First-principles data

PBEsol+D3(BJ) run on Ga2 N4 Si1 Zn1 (I-42m, no. 121) finished: calculated bandgap = 2.5 eV
HSE06 hybrid DFT run on In1 K3 Nb2 O8 (P-3m1, no. 164) finished: calculated bandgap = 5.8 eV
TASK run on Al2 Ge1 Mg1 N4 (I-42m, no. 121), (100) biaxial strain, ε = +1.5% finished: calculated bandgap = 4.6 eV
DFT (PBEsol) run on LaPbSbO6 (P312), -1% biaxial strain in the (11-20) plane finished: calculated bandgap = 2.2 eV
HSE06 hybrid DFT run on Br4 O1 Rb1 V1 (C2, no. 5) finished: calculated bandgap = 1.9 eV
HSE06 hybrid DFT run on Ga3 In1 Sb5 Ti1 (R3m, no. 160) (remark: doubtful: the run may have ended in a false, metastable or unconverged electronic or spin state) finished: calculated bandgap = 0.0 eV
r2SCAN meta-GGA run on Cd2 O5 Zn3 (R3m, no. 160), at the lattice parameters of Mg2Zn3O5 finished: calculated bandgap = 0.3 eV [observed: Cd0.4Zn0.6O (alloy, wurtzite, P63mc): optical gap 2.95 eV (direct, electrodeposited polycrystalline film, optical transmission)]
PBEsol+SOC run on Fe1 Mn1 Ni1 (I4mm, no. 107) (remark: doubtful) finished: calculated bandgap = 0.0 eV
HSE06 hybrid DFT run on Co3 Fe6 Ge2 Si1 (C2/m, no. 12) finished: calculated bandgap = 0.0 eV
HSE06 hybrid DFT run on Hf1 O2 (Pca21, no. 29), (100) biaxial strain, ε = +2% finished: calculated bandgap = 5.9 eV [observed: unstrained Hf1 O2 (monoclinic, P21/c): band gap 5.8 eV]
HSEsol run on As4 Cd1 Mg1 (F222, no. 22), m/n superlattice, m = 1, n = 1 finished: calculated bandgap = 1.5 eV
WC run on InAlAsBi (Pmmn), on the lattice of InAlAsSb finished: calculated bandgap = 0.0 eV
HISS run on O4 Sn1 Zr1 (Cmmm, no. 65) finished: calculated bandgap = 4.9 eV
r2SCAN meta-GGA run on Mg1 Ru2 Sc3 (P4/mmm, no. 123) finished: calculated bandgap = 0.0 eV
rVV10 run on Ag1 H1 Se1 (Aem2, no. 39) finished: calculated bandgap = 1.0 eV
HSE06 hybrid DFT run on As2 In3 N1 (I-4m2, no. 119) finished: calculated bandgap = 0.0 eV
HSE06 hybrid DFT run on In2S3 (R-3c), +1% biaxial strain in the (10-10) plane finished: calculated bandgap = 1.3 eV [observed: unstrained In2S3 (β, I41/amd): band gap 2.1 eV (indirect)]
GW (G0W0 from r²SCAN) run on Ge9 Si7 (P3m1, no. 156) finished: calculated bandgap = 0.7 eV
HSE06 hybrid DFT run on S1 Se1 Te1 Zn3 (Cm, no. 8), +3.38% shear deformation between [001] and [010] finished: calculated bandgap = 2.1 eV
HSE06 hybrid DFT run on Cu4 Ge1 S6 Sn1 (Cm, no. 8) finished: calculated bandgap = 0.7 eV
HSE06 hybrid DFT run on Cs4 K1 Rb3 Te4 (P-43m, no. 215) finished: calculated bandgap = 2.6 eV
HSE12+SOC run on Au1 V1 (P21/m, no. 11) finished: calculated bandgap = 0.0 eV
HSEsol run on KGaSnSeS3 (P1) finished: calculated bandgap = 3.0 eV
sX-LDA run on skutterudite IrSb3, (111) biaxial strain, ε = -2.4% (remark: doubtful: the gap is so narrow that the bands may be crossed or inverted) finished: calculated bandgap = 0.0 eV
CAM-B3LYP run on Al2 As6 B1 Ga3 (P3m1, no. 156), (0001) biaxial strain, ε = -0.8% finished: calculated bandgap = 3.4 eV
HSE06+D3(BJ) run on AsSeCl (C2/m), at 1 GPa finished: calculated bandgap = 1.4 eV
DFT-LDA run on HfTiAu2 (P4mm), at 2.5 GPa finished: calculated bandgap = 0.0 eV
HSE06 hybrid DFT run on Cu1 Ir1 Zn4 (P4/mmm, no. 123) finished: calculated bandgap = 0.0 eV
HSE12 run on MnPd5P (P4/mmm), on the lattice of MnNi5P finished: calculated bandgap = 0.0 eV
HSE06 hybrid DFT run on F1 K2 O2 Rh1 (P-3m1, no. 164) finished: calculated bandgap = 3.3 eV
DD-RSH-CAM run on 3R delafossite YCuO2 finished: calculated bandgap = 4.9 eV [observed: YCuO2 (phase not stated): optical gap 3.5 eV]
DSH run on ilmenite-type ZnGeO3 (R-3, no. 148), (0001) biaxial strain, ε = -1.2% finished: calculated bandgap = 6.0 eV